orthorhombic ScAlTa₂O₈ (Cmmm, orthorhombic) / r2SCAN meta-GGA / hole mass (harmonic mean over directions) 1.953 m_e
monoclinic Cd₄Zn₂Se₅Te (Cm, monoclinic) / GGA-PBEsol / hole mass (harmonic mean over directions) 0.178 m_e
Hf3ZrCl8 (Cm) / optB88-vdW (remark: doubtful) / hole mass (harmonic mean over directions) 0.626 m_e
monoclinic HfMoO₅ (Pm, monoclinic) / GGA-PBEsol (remark: doubtful) / hole mass (harmonic mean over directions) 2.689 m_e
monoclinic BiSb₃SeTe₅ (Cm, monoclinic), sheet, 2 layers thick / r2SCAN+D3(BJ) / hole mass (harmonic mean over directions) 0.658 m_e
trigonal ordered Ga₀.₅Al₀.₅Se₀.₅S₀.₅ (P3m1, trigonal), sheet, 2 layers thick / DFT-LDA / hole mass (harmonic mean over directions) 0.406 m_e
orthorhombic ordered HfS₀.₅Se₁.₅ (Pmn2₁, orthorhombic), sheet, 3 layers thick / DFT-LDA / hole mass (harmonic mean over directions) 0.175 m_e
Zn3Cd3S2SeTe3 (Cm) / OFR2 / hole mass (harmonic mean over directions) 0.236 m_e / energy of mixing from Cd6S2SeTe3 and Zn6S2SeTe3 in the Cm structure 1.711 meV/atom
rhombohedral BaLaNO (R3m, rhombohedral) / r2SCAN meta-GGA / hole mass (harmonic mean over directions) 1.130 m_e
monoclinic SrSnSeS (Cm, monoclinic) / r2SCAN meta-GGA / hole mass (harmonic mean over directions) 0.144 m_e
tetragonal ordered Cd₀.₂Zn₀.₈S₀.₆Se₀.₄ (I4̄m2, tetragonal) / vdW-DF2 / hole mass (harmonic mean over directions) 0.308 m_e
orthorhombic Ba₂Sr₂O₃ (Cmm2, orthorhombic) / AM05 / hole mass (harmonic mean over directions) 0.995 m_e / shear modulus (Hill average) 11.46 GPa / Young's modulus (Hill average) 31.55 GPa / highest zone-centre vibration of the computed cell 356.0 cm⁻¹ / Poisson's ratio (Hill average) 0.377 / longitudinal speed of sound in a polycrystal 3.723 km/s
triclinic SnAu₂F₈ (P1̄, triclinic), sheet, 1L nanosheet / DFT-LDA (remark: doubtful) / hole mass (harmonic mean over directions) 7.505 m_e
tetragonal ordered Cd₀.₂₅Zn₀.₅Hg₀.₂₅Se (I4̄, tetragonal) / TASK / hole mass (harmonic mean over directions) 0.281 m_e
TlSe-type KInS₂ / PBEsol+D3 / hole mass (harmonic mean over directions) 1.045 m_e
monoclinic ordered ScSbSe₀.₅S₂.₅ (Pm, monoclinic) / DFT-LDA / hole mass (harmonic mean over directions) 0.450 m_e
tetragonal LiAgAl₂S₄ (I4̄, tetragonal) / AK13 / hole mass (harmonic mean over directions) 2.291 m_e
triclinic TiTeSe₄O₁₂ (P1̄, triclinic) / r2SCAN meta-GGA (remark: doubtful) / hole mass (harmonic mean over directions) 1.488 m_e
orthorhombic ordered Cd₀.₈Hg₀.₂S₀.₈Se₀.₂ (Imm2, orthorhombic) / r2SCAN meta-GGA / hole mass (harmonic mean over directions) 0.319 m_e
xenotime-type scandium arsenate / GGA-PBEsol / hole mass (harmonic mean over directions) 2.362 m_e / shear modulus (Hill average) 71.74 GPa / Young's modulus (Hill average) 186.6 GPa / elastic constant C11 252.9 GPa / elastic constant C12 60.78 GPa / elastic constant C13 114.6 GPa
monoclinic ordered MgAl₁.₅In₀.₅Te₄ (Pm, monoclinic) / WC / hole mass (harmonic mean over directions) 0.485 m_e
Na2MgZrSe4 (P2/m) / GGA-PBEsol / hole mass (harmonic mean over directions) 0.397 m_e / shear modulus (Hill average) 26.35 GPa / Young's modulus (Hill average) 65.97 GPa / Poisson's ratio (Hill average) 0.252 / longitudinal speed of sound in a polycrystal 4.262 km/s / transverse speed of sound in a polycrystal 2.455 km/s
monoclinic Li₂MnTeO₆ (C2, monoclinic) / GGA-PBEsol / hole mass (harmonic mean over directions) 3.725 m_e / largest spin moment on one atom 2.477 μB
rhombohedral GeAs₂Te₄ (R3̄m, rhombohedral) / TASK / hole mass (harmonic mean over directions) 0.161 m_e
tetragonal gallium niobate (I4₁md, tetragonal) / r2SCAN meta-GGA / hole mass (harmonic mean over directions) 1.877 m_e
Rb4I3BrF4 (Amm2) / r2SCAN-L / hole mass (harmonic mean over directions) 1.522 m_e
orthorhombic ScHI₂ (Cmcm, orthorhombic) / r2SCAN+D3(BJ) / hole mass (harmonic mean over directions) 1.146 m_e
AuCoS2 (R-3m) / r2SCAN meta-GGA / hole mass (harmonic mean over directions) 0.844 m_e
monoclinic ordered Ga₀.₅Al₀.₁₂₅In₀.₃₇₅As₀.₇₅Sb₀.₂₅ (Cm, monoclinic) / HSE06 hybrid DFT / hole mass (harmonic mean over directions) 0.118 m_e
rhombohedral zinc telluride (R3̄m, rhombohedral), sheet, 1L nanosheet / rSCAN / hole mass (harmonic mean over directions) 0.243 m_e
monoclinic ordered Sn₀.₅Ge₀.₅Sb₂Te₄ (C2/m, monoclinic), sheet, 2 layers thick / rev-vdW-DF2 / hole mass (harmonic mean over directions) 0.443 m_e
orthorhombic ordered LaSe₁.₅S₀.₅ (Imm2, orthorhombic) / GGA-PBEsol (remark: doubtful) / hole mass (harmonic mean over directions) 0.517 m_e